## InAlP2 (P-4m2, #115), I substituting for P
r2SCAN results
distance from the I atom to its nearest neighbour, Al (charge +2): 2.80 Å
displacement of the I atom from the lattice site (charge +2): 0.02 Å
distance from the I atom to its nearest neighbour, Al (charge 0): 2.78 Å
displacement of the I atom from the lattice site (charge 0): 0.20 Å